Simulation summary

We ran CCSD(T)//ωB97X-D3(BJ) on the gas-phase dissociative ionization e⁻ + MeC≡CMe → CH3CC⁺ (rearranged) + CH3 + 2 e⁻ (parent molecule: 2-butyne) and found that its Eth (thermochemical, 0 K) is 13.99 eV.
When a substitutional nitrogen impurity (N_O) in amorphous InGaZnO₄ prepared by melt quenching at 270 K/ps (charge 0, with N bonded to Ga at 1.90 Å, In at 2.18 Å, In at 2.34 Å) is calculated with r²SCAN (remark: a learned potential made the glass), the AIM charge q(N) of that atom is -1.13 e.
We ran rev-vdW-DF2//r²SCAN+rVV10 on XeF₂ adsorbate on 4H-SiC(0001) with a complete Si–H termination layer (coverage 1.02 per nm², intact) (remark: not checked against measurements; at best metastable, as a reacted form is lower in r2SCAN+rVV10) and found that its binding energy to the surface (negative if bound) is -0.17 eV.
We ran B2GP-PLYP-D3(BJ)//ωB97X-D3(BJ) on gaseous ZrBr (name: zirconium monobromide) (remark: the doublet is spin-contaminated, so the true gap may differ much; a ground state's spin is unsure) and found that its electronic spin-state splitting E_doublet − E_quartet is 0.09 eV.
We ran r²SCAN on r²SCAN+rVV10 geometries on an F atom (in a molecule with no bond to the surface; bonded to S; F-S 1.57 Å) of intact adsorbed SF4 on a-Al₂O₃ with OH coverage of 7.2 nm⁻² (coverage 0.90 per nm²) (remark: one small patch, and a learned potential made the glass; the surface is metastable, as it has a lower form; partly dissociated, with a bond stretched by over 18%; at best metastable, as a reacted form is lower) and found that its ground-state QTAIM charge of F is -0.66 e.
When silicon-doped P6₃mc ZnO with 1.39% substitution on the zinc sublattice (5.9×10²⁰ dopant atoms/cm³) (periodic array of neutral dopants, at the undoped r2SCAN lattice, no spin-orbit coupling) is calculated with TASK on r²SCAN geometries (remark: the same calculation in HSE06 missed its lab check), the calculated ΔEg (undoped host, same electron density, jellium background) is -0.061 eV, the absorption-edge blueshift for the pristine host with as many added electrons and a uniform compensating background is 1.230 eV, the optical effective mass for the same electron doping modelled by a uniform neutralising background instead of dopants is 0.458 m_e and the bare plasma frequency ωp of the dopant-free host with equally many electrons in jellium is 1.88 eV.
We ran r²SCAN+rVV10 on the reaction SiHCl3(g) → SiHCl2* + Cl* (dissociative adsorption; the two halves go to the two atoms of one dimer) at whichever two nearby dimer atoms give the lowest path (bare Si and bare Si) on clean Si(001)-2×1, strained by −3.0% in its plane (2.22 nm² cell) and found that its change in activation energy on including ZPE, with the adsorbed state as the initial state is -0.01 eV, its zero-point vibrational contribution to the energy of the activated complex, relative to the separated reactants is 0.00 eV, its zero-point energy correction to the adsorption energy before reaction is 0.01 eV and its zero-point energy correction to the reaction energy from the separated reactants to the product is 0.03 eV.
When gaseous SiF2ClI (name: chlorodifluoroiodosilane) is calculated with ωB97X-D3(BJ), the center–ligand internuclear distance R(Si–F) is 1.579 Å, the Si–Cl distance is 2.012 Å, the Si–I distance is 2.375 Å, the θ_Cl-Si-F is 109 °, the θ_Cl-Si-I is 112 ° and the F–Si–F interatomic angle is 107 °.
We ran PBEsol + transition-state theory with r²SCAN vibrations on the Lu adatom on (100)-oriented L12 Al₃Lu with a mixed Al/Lu outermost layer (ideal cut, lowest-energy termination) (remark: the same calculation in r2SCAN missed its lab check on pure metals' adatoms; the barrier is too low for transition-state theory) and found that its log10 of the single-defect diffusivity in cm² s⁻¹ at 300 °C is -4.7, its log10 [δ_sD_s (cm³/s)], 100 °C, stoichiometric compound is -48.0, its log10 [δ_sD_s (cm³/s)], 300 °C, stoichiometric compound is -34.6 and its log10 [δ_sD_s (cm³/s)], 400 °C, stoichiometric compound is -30.8.
We ran RPBE//rev-vdW-DF2 on the elementary step SiHF₃* + * → SiHF₂* + F* on Mo(111) (remark: it probably has a faster way to split; the saddle is mainly another motion than the bond's breaking; the reactant is unbound in this method, so this means little) and found that its energy barrier for the surface reaction from the adsorbed initial state is 0.30 eV.
When the aqueous cleavage of the Si-O bond of Si(OH)2F-OSiH3 (a cluster model of SiO2) by water (helped by NH4⁺) (3 further explicit waters, etchant at 1 mol/L, associative path) is calculated with ωB97M-V/SMD//B3LYP-D4 (remark: this method missed its lab check), the electronic energy change from the isolated reactants to intermediate 3 (adduct) is -16.2 kJ mol⁻¹, the electronic energy of the fourth saddle point (Si–O dissociation step) relative to the separated-reactant asymptote is -13.6 kJ mol⁻¹ and the product complex (PC) electronic energy relative to infinitely separated reactants is -35.0 kJ mol⁻¹.
We ran r²SCAN on an O atom (bonded to 4 In; to 3 In without the defect; 3.73 Å from the defect) at an O vacancy holding one H (charge -1; as H on metal; the missing O was bonded to 2 In and 1 Ga; nearest metals In at 2.0 Å, In at 2.0 Å, In at 3.4 Å, In at 3.4 Å and In at 3.5 Å) in amorphous In-Ga oxide (In:Ga = 3:1) (remark: not checked against measurements; a learned potential made the glass; metals trap two of the electrons, and in HSE06 such forms are almost never as stable as charge +1; without the cell's charged background, about 0.2 eV higher per unit of positive charge; with the core hole its sign may differ) and found that its initial-state chemical shift of the O 1s binding energy from its mean in the defect-free film is -0.28 eV and its ΔEB(O 1s, initial state) with respect to the same site in the defect-free cell is 0.21 eV.
We ran RPBE on intact Si–O bond near the amorphous SiO₂/amorphous InGaZnO₄ interface (0.4 Å into the amorphous InGaZnO4 from interface 1, total charge 0, reaction: Si-O + H2S → Si-SH + H-O) (remark: one path at one site in one model; not checked against measurements) and found that its Ea,fwd is 3.15 eV, its reverse barrier is 1.75 eV and its reaction energy ΔEr (EFS − EIS) is 1.40 eV.
We ran ωB97M-V//ωB97X-D3(BJ) on gaseous IrCp(NH3) (name: ammine(cyclopentadienyl)iridium) (remark: not checked against measurements) and found that its vertical ionization potential is 5.74 eV, its IP_ad is 5.62 eV, its AEA with rearrangement upon electron attachment is 0.15 eV and its vertical photodetachment energy of the anion in its rearranged form is 0.66 eV.
We ran PBEsol on layered hexagonal GaN (layers constrained to be planar) doped with 6.25% Zn on the cation sublattice and charge-compensated by 2.08% vacancies on the N sublattice (stress-free, one quasi-random Ga45Zn3N47 cell) (remark: not checked against measurements) and found that its relative energy with respect to the wurtzite phase is 422.5 meV per formula unit.
We ran PBEsol ΔSCF on r²SCAN+rVV10 geometries on an O atom (in C4H12NO3Si; bonded to C and O; accepting an H bond from O) of the adsorbed product of the step O-SiMe2(NMe2)* + O3 → O-SiMe(NMe2)(CH2-OOOH)* (earlier: SiMe2(NMe2)2 binds at O-H and loses NMe2 as HNMe2) on α-cristobalite SiO2(101) with 4.9 single silanols per nm² (coverage 0.61 per nm²) (remark: its lab check passed, but had no case like this; the product may have lower forms) and found that its O 1s BE (vs. E_vac of the adsorbate-free surface, one-point calibration to experiment) is 539.31 eV and its ΔBE(O 1s) vs. the substrate peak is 1.37 eV.
When the gas-phase protolysis Rh(cod)Cp + N2H4 → Rh(NH2NH)(cod) + CpH (cod: 1,5-cyclooctadiene) is calculated with ωB97M-V//ωB97X-D3(BJ) (remark: this method missed its lab check on transition metals' reaction enthalpies), the 298 K reaction enthalpy is 131.7 kJ mol⁻¹, the free enthalpy of reaction ΔrG at 100 °C and 1 bar is 127.6 kJ mol⁻¹, the free enthalpy of reaction ΔrG at 200 °C and 1 bar is 126.2 kJ mol⁻¹, the free enthalpy of reaction ΔrG at 300 °C and 1 bar is 124.9 kJ mol⁻¹ and the free enthalpy of reaction ΔrG at 400 °C and 1 bar is 123.4 kJ mol⁻¹.
We ran optB88-vdW//r²SCAN+rVV10 on the reaction Mo(MeCp)(CO)2(NO) → Mo(MeCp)(CO)(NO)* + CO* (Mo(MeCp)(CO)2(NO) = dicarbonyl(methylcyclopentadienyl)(nitrosyl)molybdenum) on Cu(111) (clean surface) (0.88 nm² cell) (remark: not checked against measurements) and found that its ΔE_rxn (separated reactants → adsorbed products) is -1.33 eV.
When the formation of GeH₃ and H₂ from GeH₄ and a free H atom via gas-phase abstraction is calculated with PBE0-D3(BJ)//ωB97X-D3(BJ) (remark: the same calculation in ωB97M-V missed its lab check on activation energies), the enthalpy of activation at 298 K (doublet pathway, from separated reactants) is -2.0 kJ mol⁻¹.
We ran binary-encounter-Bethe (BEB) theory on Hartree-Fock orbitals with an ωB97M-V threshold on gaseous LaH (name: lanthanum monohydride) (remark: not checked against measurements; its ionization threshold is unsure; Hartree-Fock's electronic state may differ from DFT's; spin-contaminated) and found that its ionization rate constant Kiz for Maxwellian electrons at Te = 2 eV is 5.3e-15 m³/s, its ionization rate constant Kiz for Maxwellian electrons at Te = 3 eV is 1.8e-14 m³/s, its ionization rate constant Kiz for Maxwellian electrons at Te = 5 eV is 5.2e-14 m³/s and its ionization rate constant Kiz for Maxwellian electrons at Te = 10 eV is 1.3e-13 m³/s.
We ran RPBE on r²SCAN geometries on 1/3[1̄21̄0](101̄0) slip in hexagonal ruthenium metal (Ru) (P6₃/mmc) (under 2% compressive biaxial strain in the plane) (remark: not checked against measurements) and found that its γus (normal and lateral relaxation) is 958 mJ/m².
When vacant O site near the boundary between non-crystalline Al₂O₃ and non-crystalline InGa₃Zn₂O₈ (5.2 Å into the amorphous Al2O3 from interface 1) is calculated with r²SCAN (remark: one site in one model; shallow levels aren't counted; a lower structure may be missing), the equilibrium charge state over the entire bandgap of amorphous InGa₃Zn₂O₈ is 2 e.
We ran CCSD(T)//ωB97X-D3(BJ) on the EI fragmentation VF + e⁻ → F⁺ + V + 2e⁻ in the gas phase (remark: not checked against measurements; a ground state's spin is unsure) and found that its Eth (thermochemical, 0 K) is 22.89 eV.
We ran r²SCAN+rVV10 on the P21/c monoclinic phase of HfO₂ with Si dopants occupying 9.38% of cation sites (stress-free, one quasi-random Hf29Si3O64 cell) (remark: not checked against measurements; the monoclinic phase is strongly distorted) and found that its mean electronic dielectric constant is 4.46.
We ran LAK on r²SCAN geometries on an In atom (bonded to 6 O; 2.87 Å from the defect) at interstitial H (charge -1; as a hydroxyl; nearest metals Zn at 2.6 Å, In at 2.8 Å, In at 2.9 Å, In at 3.1 Å and In at 3.1 Å) in amorphous In-Ga-Zn oxide (In:Ga:Zn = 5:1:3) (remark: such values missed their lab check, which had only other elements; a learned potential made the glass; metals trap two of the electrons, and in HSE06 such forms are almost never as stable as charge +1; includes a lasting rearrangement of the glass) and found that its nuclear quadrupole interaction constant C_Q(¹¹⁵In) is -189 MHz.
When the polar Pca2₁ phase of ZrO₂ with 3.12 cat.% Ca and compensating vacancies on 1.56% of O sites ((111) film at +3% biaxial strain, one quasi-random Zr31CaO63 cell, uniform polarization reversal with the polar and spacer layers swapping roles) is calculated with r²SCAN+rVV10, the cell volume per cation at the saddle point is 34.95 Å³ and the calculated Eg (at the transition state) is 4.16 eV.
We ran rev-vdW-DF2 on Si(CH₃)₂(ads) → SiCH₃(ads) + CH₃(ads) on W(110) (remark: not checked against measurements) and found that its reaction energy for separately adsorbed reactants and products is -1.01 eV.
We ran scalar-relativistic r²SCAN on the Zr–I pair (neutral atoms, isolated) (lowest electronic state found, classical scattering by the repulsive part of the potential, Zr striking I at rest, by laboratory energy) (remark: not checked against measurements) and found that its Sn(E = 172 eV) is 485 eV Å², its Sn(E = 516 eV) is 892 eV Å², its Sn(E = 1719 eV) is 1600 eV Å² and its Sn(E = 5157 eV) is 2570 eV Å².
When the gas-phase dissociative electron attachment e⁻ + Si(iPr)F3 → Si(iPr)F2 + F⁻ is calculated with ωB97M-V//ωB97X-D3(BJ) (remark: not checked against measurements), the Eth (thermochemical, 0 K) is 3.70 eV.
We ran transition-state theory on ωB97M-V//r²SCAN+rVV10 on the reaction Si-H* + HfCl4 → Si-HfCl3* + HCl (ligand exchange on a hydrogen-ended surface) on Si₀.₅Ge₀.₅(100)-(2×1):H surface (one H per dimer atom) (1.22 nm² cell) (remark: not checked against measurements; one random arrangement of the alloy; the products lie above the transition state) and found that its log10 k (s⁻¹) for barrier crossing from the adsorbed state, 300 °C is -2.3 and its log10 k (s⁻¹) for barrier crossing from the adsorbed state, 400 °C is 0.0.
When an In atom (bonded to 5 O; to 6 O without the defect; 2.01 Å from the defect) at an O vacancy (charge 0; the missing O was bonded to 3 In; nearest metals In at 1.5 Å, In at 2.0 Å, In at 2.3 Å, In at 3.4 Å and In at 3.6 Å) in amorphous-phase In₂O₃ is calculated with r²SCAN (remark: such values missed their lab check, which had only other elements; a learned potential made the glass; it may ionize in a larger cell), the nuclear quadrupole interaction constant C_Q(¹¹⁵In) is -185 MHz and the quadrupolar asymmetry parameter ηQ is 0.72.
When hexagonal tungsten tetraboride (WB₄) (P6₃/mmc) is calculated with r²SCAN+rVV10//rev-vdW-DF2 (remark: not checked against measurements), the ΔHf(298 K), harmonic approximation is -0.255 eV per atom.